{"compound": "bare C54-TiSi2(001) substrate against an amorphous HfO2 substrate with 6.7 × 10¹⁴ OH/cm²", "system": "initial uptake of tetrakis(dimethylamido)hafnium after the inhibitor (dimethylamino)trimethylsilane (100 Pa; a layer with a one-molecule gap in each cell wherever it stays), precursor pressure of 10 Pa", "method": "transition-state theory on r2SCAN+rVV10 (no better than guessing on published processes)", "remark": "this method missed its lab check on sticking probabilities; first steps on ideal surfaces, not a film's selectivity; one patch of a glass that a learned potential made; the slab has a lower form; this approach missed its lab check on selectivity; uptake on HfO2 is rough; uptake on TiSi2(001) is rough", "log₁₀ of the uptake selectivity ratio, TiSi2(001) over HfO2, at 150 °C": 0.0, "log₁₀ of the uptake selectivity ratio, TiSi2(001) over HfO2, at 250 °C": 0.0}